Calculated properties

At the DD-r²SCANH with spin-orbit coupling level, MgGa2S4 (P-3m1) shows an excess of the least direct gap over the band gap by DD-r2SCANH of 0.00 eV.
According to DD-r²SCANH with spin-orbit coupling, NbBr4 (C2/m) has an excess of the least direct gap over the band gap by DD-r2SCANH of 0.04 eV.
According to DD-r²SCANH with spin-orbit coupling, CaSnN₂ (R3̄m) has an excess of the least direct gap over the band gap by DD-r2SCANH of 0.04 eV.
At the DD-r²SCANH with spin-orbit coupling level, BaSrTiO4 (C2/m) shows an excess of the least direct gap over the band gap by DD-r2SCANH of 0.31 eV.
According to DD-r²SCANH, NaLiS (P4/nmm) has an excess of the least direct gap over the band gap by DD-r2SCANH of 0.00 eV.
According to DD-r²SCANH with spin-orbit coupling, Hg₃S₂Cl₂ (F222) has an excess of the least direct gap over the band gap by DD-r2SCANH of 0.16 eV.
According to DD-r²SCANH with spin-orbit coupling, LuCu₅S₄ (P2/m) has an excess of the least direct gap over the band gap by DD-r2SCANH of 0.12 eV.
At the DD-r²SCANH level, BeCO3·H2O (Cc) shows an excess of the least direct gap over the band gap by DD-r2SCANH of 0.15 eV.
According to DD-r²SCANH with spin-orbit coupling, B2 CsBr has an excess of the least direct gap over the band gap by DD-r2SCANH of 0.00 eV.
According to DD-r²SCANH, LiBF4 (I41/a) has an excess of the least direct gap over the band gap by DD-r2SCANH of 0.26 eV.
According to DD-r²SCANH with spin-orbit coupling, NaBaAsO₄ (P3m1) has an excess of the least direct gap over the band gap by DD-r2SCANH of 0.00 eV.
At the DD-r²SCANH with spin-orbit coupling level, SrMgAsF (P4/nmm) shows an excess of the least direct gap over the band gap by DD-r2SCANH of 0.00 eV.
According to DD-r²SCANH with spin-orbit coupling, Ag₂BiO₃ (Pnn2) has an excess of the least direct gap over the band gap by DD-r2SCANH of 0.01 eV.
According to DD-r²SCANH with spin-orbit coupling, Ba₂SbCl (R3̄m) has an excess of the least direct gap over the band gap by DD-r2SCANH of 0.21 eV.
According to DD-r²SCANH with spin-orbit coupling, PdSe₆Br₂ (P1̄) has an excess of the least direct gap over the band gap by DD-r2SCANH of 0.00 eV.
At the DD-r²SCANH level, marcasite-type FeP2 (Pnnm) shows an excess of the least direct gap over the band gap by DD-r2SCANH of 0.24 eV.
According to DD-r²SCANH, antifluorite Ca₂Si has an excess of the least direct gap over the band gap by DD-r2SCANH of 0.02 eV.
According to DD-r²SCANH with spin-orbit coupling, Li₂ZrF₆ (P3̄1m) has an excess of the least direct gap over the band gap by DD-r2SCANH of 0.11 eV.
According to DD-r²SCANH with spin-orbit coupling, Sr2Bi2O3Se2 (C2) has an excess of the least direct gap over the band gap by DD-r2SCANH of 0.06 eV.
At the DD-r²SCANH level, MgSO4·H2O (C2/c) shows an excess of the least direct gap over the band gap by DD-r2SCANH of 0.00 eV.
At the DD-r²SCANH with spin-orbit coupling level, Ba(PF₆)₂ (P3̄m1) shows an excess of the least direct gap over the band gap by DD-r2SCANH of 0.04 eV.
According to DD-r²SCANH with spin-orbit coupling, Cs₂Pt₃Se₄ (Fmmm) has an excess of the least direct gap over the band gap by DD-r2SCANH of 0.16 eV.
At the DD-r²SCANH with spin-orbit coupling level, MgGaSe₂Br (P3m1) shows an excess of the least direct gap over the band gap by DD-r2SCANH of 0.00 eV.
At the DD-r²SCANH with spin-orbit coupling level, Lu2MgS4 (Pnma) shows an excess of the least direct gap over the band gap by DD-r2SCANH of 0.00 eV.
At the DD-r²SCANH with spin-orbit coupling level, Na₂CdO₂ (Iba2) shows an excess of the least direct gap over the band gap by DD-r2SCANH of 0.00 eV.
According to DD-r²SCANH with spin-orbit coupling, LuOF (P4/nmm) has an excess of the least direct gap over the band gap by DD-r2SCANH of 0.18 eV.
According to DD-r²SCANH with spin-orbit coupling, LuCd2TaO6 (R3) has an excess of the least direct gap over the band gap by DD-r2SCANH of 0.17 eV.
At the DD-r²SCANH level, cubic KAlO₂ shows an excess of the least direct gap over the band gap by DD-r2SCANH of 0.00 eV.
According to DD-r²SCANH with spin-orbit coupling, TaI3Br (C2/m) has an excess of the least direct gap over the band gap by DD-r2SCANH of 0.03 eV.
At the DD-r²SCANH with spin-orbit coupling level, BaSi₅PN₉ (Cm) shows an excess of the least direct gap over the band gap by DD-r2SCANH of 0.25 eV.
According to DD-r²SCANH with spin-orbit coupling, ordered Sn₀.₅Ge₀.₅O (Pmma) has an excess of the least direct gap over the band gap by DD-r2SCANH of 0.02 eV.
According to DD-r²SCANH with spin-orbit coupling, ZnZrTa₂O₈ (P2) has an excess of the least direct gap over the band gap by DD-r2SCANH of 0.17 eV.